First-principles data

The etch step (*O)SiF3 + Cl(g) → *O• + SiClF3(g) (Cl• breaking the last Si-O back bond, from the Si side; once the site has reacted with 1 HF) on amorphous SiO2 with 4.1 F per nm² (at a site where one Si atom starts bonded to F at 1.56, F at 1.56, F at 1.57, O at 1.60 Å, 1.45 nm² cell) was studied in transition-state theory on ωB97M-V//r²SCAN+rVV10 with a CCSD(T) cluster correction (remark: this method missed its lab check on barriers; one patch of a glass that a learned potential made; one site of one small amorphous model; semilocal DFT tends to lower or remove radicals' barriers; the products lie above the transition state; the surface is metastable, as it has a lower form; without the halogen atom's spin-orbit coupling), where its log10 r (r in s⁻¹ per free site) from the gas phase at 1 Torr, 25 °C equals -19.9, its log10 r (r in s⁻¹ per free site) from the gas phase at 1 Torr, 250 °C equals -9.7 and its log10 r (r in s⁻¹ per free site) from the gas phase at 1 Torr, 600 °C equals -4.2.

Within transition-state theory on HSE06-D3(BJ)//r²SCAN+rVV10, the etch step (*Si)2(*SiH)Si• + SF6(g) → (*Si)2(*SiH)SiF + SF5(g) (the dangling bond taking F from SF6) on H/Si(100)-(2×1) with H-Si-Si-H dimers (periodic slab with a lateral area of 1.18 nm²) (remark: this method missed its lab check on barriers; semilocal DFT tends to lower or remove radicals' barriers) is found to have a log₁₀ of the barrier-crossing rate (s⁻¹ per free site) from the gas phase at 25 °C and 1 Torr of -2.5, a log₁₀ of the barrier-crossing rate (s⁻¹ per free site) from the gas phase at 250 °C and 1 Torr of 0.2, a log₁₀ of the barrier-crossing rate (s⁻¹ per free site) from the gas phase at 600 °C and 1 Torr of 1.9, a decadic logarithm of the barrier-crossing rate constant in s⁻¹ from the adsorbed state at 25 °C of 4.4, a decadic logarithm of the barrier-crossing rate constant in s⁻¹ from the adsorbed state at 250 °C of 8.3 and a decadic logarithm of the barrier-crossing rate constant in s⁻¹ from the adsorbed state at 600 °C of 10.5.

Within transition-state theory on HSE06-D3(BJ)//r²SCAN+rVV10, the etch step (*Ge)(*GeH)2Ge• + CHF3(g) → (*Ge)(*GeH)2GeF + CHF2(g) (the dangling bond taking F from CHF3) on (110)-oriented germanium in which every top surface atom carries one H atom (periodic slab with a lateral area of 1.36 nm²) (remark: this method missed its lab check on barriers; semilocal DFT tends to lower or remove radicals' barriers) is found to have a log₁₀ of the barrier-crossing rate (s⁻¹ per free site) from the gas phase at 25 °C and 1 Torr of -22.0, a log₁₀ of the barrier-crossing rate (s⁻¹ per free site) from the gas phase at 250 °C and 1 Torr of -11.2, a log₁₀ of the barrier-crossing rate (s⁻¹ per free site) from the gas phase at 600 °C and 1 Torr of -5.2, a decadic logarithm of the barrier-crossing rate constant in s⁻¹ from the adsorbed state at 25 °C of -13.9 and a decadic logarithm of the barrier-crossing rate constant in s⁻¹ from the adsorbed state at 250 °C of -2.3.